Calculated properties

WSi$_{3}$C$_{4}$ (space group Amm2, no. 38), -4.5% biaxial strain in the (001) plane, other dimensions held | rSCAN | mean density of states in a window of roughly ±0.2 eV centred on E$_{F}$ 0.207 states/eV per atom
lanthanum gallium aluminum germanide La$_{2}$GaAl$_{2}$Ge (space group Amm2, no. 38) | DFT (LDA) | mean density of states in a window of roughly ±0.4 eV centred on E$_{F}$ 0.484 states/eV per atom
InGaSTe (space group P$\bar{3}$m1, no. 164), -1% biaxial strain in the (0001) plane | rVV10 | atomic volume 28.9 Å^3/atom
strontium silver lead chloride SrAg$_{2}$PbCl$_{6}$ (space group R$\bar{3}$, no. 148) | DFT (r2SCAN) | formation energy -1.49 eV/atom
Pt2Cu3 (space group R-3m), -2.4% biaxial strain in the (0001) plane | SevenNet-l3i5 (machine-learned potential) | strain energy 19.51 meV/atom | mean in-plane stress (negative in compression) -10.07 GPa
BaSrMg$_{2}$SeS$_{3}$ (space group Pmm2, no. 25) | PET-OMat-S (machine-learned potential) | isotropic shear modulus μ (Hill approximation) 24.26 GPa | VRH-averaged elastic modulus E 62.16 GPa | max. Γ phonon freq. (computed cell) 338.6 1/cm | alloy formation enthalpy from the Pmm2 parent compounds Ba$_{2}$Mg$_{2}$SeS$_{3}$ and Sr$_{2}$Mg$_{2}$SeS$_{3}$ 11.15 meV/atom | Poisson's ratio (Voigt–Reuss–Hill average) 0.281 | polycrystalline longitudinal elastic wave velocity v$_{l}$ 4.686 km s⁻¹
In$_{6}$P$_{2}$AsSb$_{3}$ (space group P3m1, no. 156) | DFT (LDA) | c$_{44}$ 20.59 GPa | Poisson's ratio (Voigt–Reuss–Hill average) 0.297 | Vickers hardness H$_{V}$ from an empirical formula 3.831 GPa | polycrystalline longitudinal elastic wave velocity v$_{l}$ 3.975 km s⁻¹ | v$_{t}$ (polycrystal) 2.136 km s⁻¹ | θ$_{D}$ from elastic constants 229.4 K
rhombohedral S, at 1 GPa | DFT (LDA) | minimum optical phonon frequency ω$_{min}$ at the Γ point (imaginary modes negative) 128.3 1/cm